rSCAN predicts that AgGaV$_{2}$O$_{6}$ (P4/mmm) has a DOS within ~0.2 eV of E$_{F}$ of 0.313 states/eV per atom.

PBE predicts that Ta3Sb (Pm-3n) has a DOS within ~0.2 eV of E$_{F}$ of 0.365 states/eV per atom.

LDA predicts that PtPdTe2Se2 (Pm) (at 1 GPa) has a DOS within ~0.2 eV of E$_{F}$ of 0.425 states/eV per atom.

PBE gives Hg2AsBr (P3m1) a DOS within ~0.2 eV of E$_{F}$ of 0.147 states/eV per atom.

LDA gives NiSi (Pmmn) (+3.6% strain along [010], no Poisson relaxation) a DOS within ~0.2 eV of E$_{F}$ of 0.275 states/eV per atom, a Fermi-surface average of v$_{F}$ of 5.737 10⁵ m/s, an E$_{strained}$ − E$_{unstrained}$ of 12.04 meV atom⁻¹ and an applied uniaxial stress (σ > 0 for tension) of 9.208 GPa.

PBEsol gives Si$_{2}$CGe (R3m) a DOS within ~0.2 eV of E$_{F}$ of 0.234 states/eV per atom and a Fermi-surface average of v$_{F}$ of 8.121 10⁵ m/s.

PBEsol predicts that Ru$_{3}$HgC (Pm$\bar{3}$m) (under uniaxial strain of -1% in the [110] direction) has a DOS within ~0.2 eV of E$_{F}$ of 1.330 states/eV per atom.

PBEsol gives CoFe (Cmmm) (under uniaxial strain of +1.5% in the [001] direction) a DOS within ~0.2 eV of E$_{F}$ of 0.890 states/eV per atom, a Fermi-surface average of v$_{F}$ of 3.579 10⁵ m/s, a spin polarization near the Fermi level of -60.65 %, a highest spin magnetic moment among all atomic sites of 2.560 μ_B, an E$_{strained}$ − E$_{unstrained}$ of 1.869 meV atom⁻¹ and an applied uniaxial stress (σ > 0 for tension) of 4.026 GPa. In the lab, unstrained CoFe (Pm-3m) shows an ordered moment of 2.9 μB (for Fe, ordered alloy, neutron diffraction and magnetometer).